Calculated properties

A (001) film of Ti2NbGe6 (about 14 Å thick ({0001} on the underlying hexagonal axes), with Mo for the outermost Ti) was studied in HISS, where its work function equals 4.6 eV.
Within MACE-MPA-0 (machine-learned potential), the (11-20) surface of Hf10Ga6N (P-31m) (7.9 Å film) is found to have a surface energy of 1.8 J/m2.
CsRbRuCl4Br2 (I-4m2) was studied in AM05, where its volume equals 31 Å³/atom.
CoPt3CuNi3 (C2) was studied in MACE-MPA-0 (machine-learned potential), where its volume equals 13 Å³/atom.
A sheet of Hf2SSe3 (Pmn21) (1 layer) was studied in LDA, where its electron affinity equals 5.3 eV.
A 2D sheet of β-arsenic telluride (3 layers) was studied in PBEsol+D3, where its ionization energy equals 4.6 eV.
Within r²SCAN, Pb on the Tl site (Pb_Tl) (site 1 of 2) in RbScTl2I6 (R3) (1 in 6) is found to have a substitution energy of 1.3 eV.
Within r²SCAN+rVV10, a neutral Ni vacancy in LaPtNi2 (C2/m) (36-atom cell) is found to have a density of states within about 0.4 eV of the Fermi level of 0.794 states/eV per atom.
Within HISS, TiAuAl2 (P4/mmm) is found to have a density of states within about 0.4 eV of the Fermi level of 0.342 states/eV per atom, a shear modulus (Hill average) of 76.44 GPa, a Young's modulus (Hill average) of 194.4 GPa, an elastic constant C11 of 236.4 GPa, an elastic constant C12 of 109.9 GPa and an elastic constant C13 of 91.21 GPa.
Within HISS, the (110) surface plane of Rb3As2 (C2/c) (12.6 Å film) (remark: doubtful: it includes the strain energy of another functional's geometry) is found to have a surface energy of 0.2 J/m2.
Within r²SCAN, a neutral vacant As site (Va_As) in Ba4As (I4/m) (25-atom cell, Ba-rich) is found to have a defect formation energy of 0.5 eV.
The (010) surface plane of SrLaAgSTe2 (Cmcm) (21.6 Å film) was studied in r²SCAN+D3(BJ)-ATM, where its ionization energy equals 4.0 eV.
Within PBEsol, GaAl4As2Sb3 (Cm) is found to have a volume of 26 Å³/atom.
Within r²SCAN, the (001) surface plane of V3W3Mo (P-1) (12.1 Å film) is found to have a mean distance to the nearest neighbour of 2.574 Å, a distance between the film's outermost nuclei of 11.30 Å and a shortest distance between two atoms of 2.453 Å.
Within rVV10, a 2D sheet of UNI (P4/nmm) (1 layer) is found to have a mean distance to the nearest neighbour of 2.671 Å, a height between the outermost atoms of 6.351 Å and a lattice constant a of 3.942 Å.
Within r²SCAN, a neutral vacant Sc site (Va_Sc) (site 1 of 2) in Sc4In3N7 (Immm) (28-atom cell) is found to have a mean outward shift of the defect site's first shell of neighbours of 0.151 Å and a largest shift of a host atom of 0.160 Å.
The (100) surface plane of CaIrGa3 (I4mm) (4.2 Å film) was studied in HSE06, where its work function equals 3.3 eV.
The (001) surface of Pd2AuCu2 (C2/m) (8.6 Å film) was studied in PET-MAD-S 1.6 (machine-learned potential), where its surface energy equals 1.7 J/m2.
HfZrAg (P4/mmm) was studied in LDA (remark: doubtful: it includes the strain energy of another functional's geometry), where its energy of formation equals -0.1 eV/atom.
Within r²SCAN, Au on the Si site (Au_Si) in cubic perovskite strontium metasilicate (1 in 8) is found to have a lattice constant a of 3.717 Å, a mean distance from the doped site to its 6 nearest neighbours of 2.023 Å and a change in volume per atom of 4.971 %.
Within PBEsol, Sc6RuP2 (P-62m) (remark: without LO-TO splitting) is found to have a top optical phonon of 298 cm-1.
HfZr2PtAuNiAl3 (Imm2) was studied in LDA (remark: doubtful: it includes the strain energy of another functional's geometry), where its energy of mixing from HfZr2Pt2NiAl3 and HfZr2Au2NiAl3 in the Amm2 structure equals 6.610 meV/atom.
Within PBEsol, the (001) surface of Sc3Ag2Ga4 (C2/m) (21.8 Å film) is found to have a density of states within about 0.2 eV of the Fermi level of 0.574 states/eV per atom.
CsZnCdBO3Cl2 (R3) was studied in SevenNet-l3i5 (machine-learned potential), where its energy of formation equals -1.8 eV/atom.